Simulation summary

monoclinic AlAsSe (space group P21/m, monoclinic) by rev-vdW-DF2 → hole mass (harmonic mean over directions) 0.671 m_e
triclinic C10H14O4Pt (space group P-1, triclinic) by r2SCAN+rVV10+SOC (remark: doubtful) → hole mass (harmonic mean over directions) 2.442 m_e
orthorhombic Au2SnS2Se (space group Cmc21, orthorhombic) by PBEsol+U → hole mass (harmonic mean over directions) 1.030 m_e
monoclinic SiH2Br2 (space group C2/c, monoclinic), at 6 GPa by r2SCAN+D3(BJ) → hole mass (harmonic mean over directions) 1.158 m_e
gamma-germanium nitride, -2.4% biaxial strain parallel to (110) by DFT-r2SCAN → hole mass (harmonic mean over directions) 0.862 m_e, median energy of the optical transitions 8.827 eV, mean in-plane stress, positive in tension -15.42 GPa
rhombohedral strontium hexafluoroplumbate (SrPbF6) (space group R-3, rhombohedral) by DFT-r2SCAN (remark: doubtful: two programs disagree under PBEsol) → hole mass (harmonic mean over directions) 3.852 m_e, Poisson's ratio (Hill average) 0.303
AgZnGaS3 (space group Cm), +2% biaxial strain in the (001) plane by HLE17 (remark: doubtful) → hole mass (harmonic mean over directions) 1.468 m_e
trigonal ordered Cs0.5K2.5P (space group P3m1, trigonal) by PBEsol+D3(BJ) (remark: doubtful: the gap is so narrow that the bands may be inverted) → hole mass (harmonic mean over directions) 1.773 m_e
cubic LiLuNiSi (space group F-43m, cubic) by DFT-r2SCAN → hole mass (harmonic mean over directions) 0.318 m_e
monoclinic MeCN (C2H3N) (space group P21/c, monoclinic), at 6 GPa by DFT (LDA) → hole mass (harmonic mean over directions) 1.698 m_e
rhombohedral Y3BiO6 (space group R-3, rhombohedral) by DFT-r2SCAN (remark: doubtful) → hole mass (harmonic mean over directions) 2.315 m_e
CsYMnCl6 (space group P-31c) by BLYP (remark: doubtful) → hole mass (harmonic mean over directions) 4.945 m_e